Simulation summary

(CH₃)₃CNH₂(ads) → CH₃C(CH₂)(CH₃)NH₂(ads) + H(ads) on acetylacetonate-covered Ir(111) (3.1 ligands/nm²), 1.61 nm² cell, acac: acetylacetonate by harmonic transition-state theory on r2SCAN+rVV10//rev-vdW-DF2 (remark: the same calculation in rev-vdW-DF2 missed its lab check on clean surfaces' barriers; the layer rearranges into a higher form than its reference, and a lower one may exist; the layer has a lower arrangement that the search missed; the search may have missed a lower arrangement of the layer; may be too fast, as any rise to the separated fragments isn't counted) -> log10 of the forward rate constant in s⁻¹ (200 °C) 8.1, log10 of the forward rate constant in s⁻¹ (300 °C) 8.9, log10 of the forward rate constant in s⁻¹ (400 °C) 9.5